Computed values

compound & symmetry & case & observed & method & remark & result \\
\hline
cubic HfTa$_{3}$CN$_{3}$ & Pm$\bar{3}$m, No. 221 & - & - & DFT (r2SCAN) & - & cell volume per atom 11.0 A^3/atom \\
rhombohedral NiAl$_{4}$ & R$\bar{3}$m, No. 166 & - & - & DFT (r2SCAN) & - & cell volume per atom 14.5 A^3/atom \\
cubic Hf$_{2}$Ru$_{6}$B & Fm$\bar{3}$m, No. 225 & - & - & DFT (PBEsol) & - & compression modulus 264 GPa \\
tetragonal TaAuPtPd & I$\bar{4}$m2, No. 119 & - & - & DFT (r2SCAN) & - & 300 K lattice-scattering resistivity in the basal plane 36.58 μΩ-cm; ρ$_{c}$ (phonon-limited, 300 K) 88.51 μΩ-cm; dimensionless electron–phonon coupling λ$_{el}$-ph 0.509; electronic mean free path ℓ at 300 K 4.308 nm \\
tetragonal BaTa$_{2}$P$_{2}$ & I4/mmm, No. 139 & - & - & SOGGA11 & - & E$_{f}$ -0.91 eV per atom \\
cubic Mn$_{2}$CoGe & F$\bar{4}$3m, No. 216 & -1% biaxial strain in the (001) plane & - & PET-OMat-S (machine-learned potential) & - & cell volume per atom 11.7 A^3/atom \\
tetragonal Ta$_{8}$Si$_{3}$C & P422, No. 89 & - & - & hybrid DFT (HSE06) & - & E$_{f}$ -0.49 eV per atom \\
monoclinic Ba$_{6}$Se$_{3}$TeS$_{2}$ & C2/m, No. 12 & - & - & hybrid DFT (HSE06) & - & E$_{f}$ -2.24 eV per atom \\
Al2BiAsTe4 & P2/m & - & - & DFT (PBEsol) & - & cell volume per atom 26.5 A^3/atom \\
SiO2 & P6322 & +1.12% shear strain between [11-20] and [1-100] & unstrained SiO2 (amorphous, fused quartz): refractive index = 1.46 (visible) & DFT (r2SCAN) & - & directionally averaged long-wavelength refractive index 1.445 \\
tetragonal ZrVSb & I4/mmm, No. 139 & - & - & SevenNet-l3i5 (machine-learned potential) & - & lowest zone-center optical phonon frequency (negative if imaginary) 96.30 cm⁻¹ \\
rhombohedral C$_{5}$Ge$_{2}$Si$_{3}$ & R3m, No. 160 & - & - & DFT (r2SCAN) & - & computed VBM–CBM gap 0.00 eV \\
orthorhombic Ta$_{5}$WLi$_{4}$ & Cmmm, No. 65 & - & - & DFT (PBEsol) & - & N(E) within ~0.4 eV of E$_{F}$ 0.749 states/eV per atom; arithmetic mean of the Voigt and Reuss shear moduli 36.84 GPa; Hill-averaged Young's modulus 94.32 GPa; maximum zone-centre vibrational frequency of the computational cell 415.1 cm⁻¹; energy of mixing ΔE$_{mix}$ (reference states: Ta$_{3}$Li$_{2}$ and W$_{3}$Li$_{2}$, both in space group I4/mmm) -41.67 meV/atom; Poisson's ratio from the Hill-averaged bulk and shear moduli 0.280 \\
cubic NiSnP & F$\bar{4}$3m, No. 216 & - & - & DFT (r2SCAN) & without LO-TO splitting & highest phonon wavenumber at q = 0 (without LO–TO splitting) 188 cm⁻¹ \\
cubic Au$_{2}$As & Fm$\bar{3}$m, No. 225 & - & - & GAM & - & E$_{f}$ 0.26 eV per atom \\
BaAuGe3 & I4mm & - & - & DFT (r2SCAN) & - & cell volume per atom 22.7 A^3/atom \\
rhombohedral MgZn$_{3}$S$_{4}$ & R3m, No. 160 & - & - & DFT (PBEsol) & - & lowest zone-center optical phonon frequency (negative if imaginary) 50.00 cm⁻¹ \\
orthorhombic HfTi$_{2}$Re & Immm, No. 71 & - & - & MS0 & - & E$_{f}$ -0.25 eV per atom \\
monoclinic C$_{4}$SiGe$_{5}$ & Cm, No. 8 & - & - & GFN1-xTB (tight binding) & - & lowest zone-center optical phonon frequency (negative if imaginary) 54.47 cm⁻¹ \\
Ca2PdAu & Fm-3m & -0.5% biaxial strain in the (110) plane & - & DFT (PBEsol) & - & N(E) within ~0.2 eV of E$_{F}$ 0.467 states/eV per atom; ⟨v$_{F}$⟩ 6.861 10⁵ m/s; strain energy 0.352 meV/atom; average in-plane stress (σ$_{xx}$ + σ$_{yy}$)/2 (tensile > 0) -0.513 GPa \\
NaCl2 & C2/m & - & - & DFT (PBEsol) & - & cell volume per atom 24.8 A^3/atom \\
orthorhombic BeCdSeTe & Pmm2, No. 25 & +1.5% biaxial strain in the (100) plane & - & PET-MAD-S 1.6 (machine-learned potential) & - & lowest zone-center optical phonon frequency (negative if imaginary) 64.70 cm⁻¹ \\
orthorhombic Ba$_{2}$CdSb$_{2}$ & Cmc2$_{1}$, No. 36 & - & - & DFT (r2SCAN) & - & harmonic mean of the directional hole effective masses 0.280 m0 \\
BaPt3Ga4 & P4/mmm & - & - & hybrid DFT (HSE06) & - & computed VBM–CBM gap 0.00 eV \\
BaAl2Zn2 & I4/mmm & - & - & DFT (PBEsol) & - & E$_{f}$ -0.25 eV per atom \\
NiSiGe & F-43m & - & - & optB88-vdW & without LO-TO splitting & highest phonon wavenumber at q = 0 (without LO–TO splitting) 244 cm⁻¹ \\
trigonal Sn$_{3}$SSe$_{3}$Te$_{2}$ & P3m1, No. 156 & - & - & rVV10 & - & stiffness matrix element C33 31.13 GPa; stiffness matrix element C44 7.44 GPa; Poisson's ratio from the Hill-averaged bulk and shear moduli 0.344 \\
orthorhombic Ca$_{2}$AlSi$_{3}$ & Imm2, No. 44 & - & - & DFT (r2SCAN) & - & E$_{f}$ -0.42 eV per atom \\
tetragonal YVSe$_{4}$ & I4$_{1}$/a, No. 88 & - & - & PET-OMAD-S (machine-learned potential) & doubtful: the cell is unstable against strain in DFT & stiffness matrix element C11 89.49 GPa; stiffness matrix element C12 55.97 GPa; stiffness matrix element C13 49.88 GPa; stiffness matrix element C33 85.78 GPa; stiffness matrix element C44 10.40 GPa \\
MnSnNi10 & C2/m & - & - & optB86b-vdW & - & net spin moment 0.59 μB/atom \\
SrMoO3 & C2/m & - & SrMoO3 (Pm-3m): formation enthalpy = -306 kcal/mol (298 K) & DFT (r2SCAN) & - & E$_{f}$ -2.62 eV per atom \\
Cd4SSeTe2 & R3m & - & - & Stillinger-Weber (force field) & - & arithmetic mean of the Voigt and Reuss shear moduli 25.10 GPa; Hill-averaged Young's modulus 64.15 GPa; stiffness matrix element C11 81.97 GPa; stiffness matrix element C12 31.10 GPa; stiffness matrix element C13 29.35 GPa; stiffness matrix element C33 90.27 GPa \\